Crystal  Space group  System  Method  Remark  Result  observed
Bi2MnAlO6  P4/mmm  at 8 GPa  PBEsol+U  -  electronic density of states near the Fermi level (within about 0.2 eV) 0.088 states/eV per atom; spin polarisation near the Fermi level 62.65 %; maximum site-projected spin moment 3.810 μ_B  -
L12 Ni$_3$Fe  Pm$\bar{3}$m  -  SCAN  -  electronic density of states near the Fermi level (within about 0.2 eV) 0.592 states/eV per atom; average v$_F$ 3.902 10⁵ m/s; spin polarisation near the Fermi level -53.72 %; maximum site-projected spin moment 3.200 μ_B  ordered moment = 3 μB (for Fe, ordered alloy, approximate value, neutron scattering)
HfCrNO  R3m  fixed HfTiNO cell  DFT (PBE)  -  electronic density of states near the Fermi level (within about 0.2 eV) 0.535 states/eV per atom; average v$_F$ 2.778 10⁵ m/s; spin polarisation near the Fermi level 5.36 %; maximum site-projected spin moment 2.131 μ_B  -
marcasite-type NiSb$_2$  -  -1.2% (001) biaxial strain  SCAN  -  electronic density of states near the Fermi level (within about 0.2 eV) 0.397 states/eV per atom  -
Zr2VRu3Si3  Amm2  -2.4% biaxial strain in the (001) plane  DFT (PBE)  -  electronic density of states near the Fermi level (within about 0.2 eV) 0.680 states/eV per atom; spin polarisation near the Fermi level 1.37 %; maximum site-projected spin moment 0.391 μ_B; strain energy per atom 19.74 meV atom⁻¹; mean in-plane stress σ$_∥$ (positive = tensile) -8.465 GPa  -
simple cubic Sb  -  P = 1 GPa  DFT (PBEsol)  doubtful  electronic density of states near the Fermi level (within about 0.2 eV) 0.482 states/eV per atom  -
EuIn$_2$As$_2$  P6$_3$/mmc  -  DFT (PBEsol)  doubtful  electronic density of states near the Fermi level (within about 0.2 eV) 0.244 states/eV per atom; spin polarisation near the Fermi level 87.30 %  -
MnFePtNi  Pmmm  -1.5% uniaxial deformation along [100]  TPSS  -  electronic density of states near the Fermi level (within about 0.2 eV) 1.009 states/eV per atom; spin polarisation near the Fermi level -52.72 %; maximum site-projected spin moment 3.406 μ_B  -
Hg$_3$SeTe$_2$  P$\bar{3}$m1  -  DFT (r2SCAN)  doubtful  electronic density of states near the Fermi level (within about 0.2 eV) 0.430 states/eV per atom  -
TaMoCuAl$_5$  P4/mmm  -3% (001) biaxial strain  optB88-vdW  -  electronic density of states near the Fermi level (within about 0.2 eV) 0.300 states/eV per atom  -
PtAuIn$_2$Ge$_2$  R$\bar{3}$m  fixed PtAuHg$_2$Ge$_2$ cell  RPBE  -  electronic density of states near the Fermi level (within about 0.2 eV) 0.392 states/eV per atom  -
B2 VRu  Pm$\bar{3}$m  -  DFT-LDA  -  electronic density of states near the Fermi level (within about 0.2 eV) 1.503 states/eV per atom; average v$_F$ 3.240 10⁵ m/s; modulus of rigidity (Hill average) 89.93 GPa; VRH-averaged elastic modulus E 244.7 GPa; second-order elastic constant C$_{11}$ 381.4 GPa; second-order elastic constant C$_{12}$ 248.2 GPa  -